Task: estimate the HSE06-D3(BJ)//r²SCAN+rVV10 result for a neutral O atom on P's site in mixed-dimer (2×4) reconstruction of clean InP(001) (2.77 nm² cell) (remark: r2SCAN+rVV10 missed its lab check; includes a rearrangement of the surface).
Answer: layer-7-to-top-layer segregation energy, negative if favourable -0.70 eV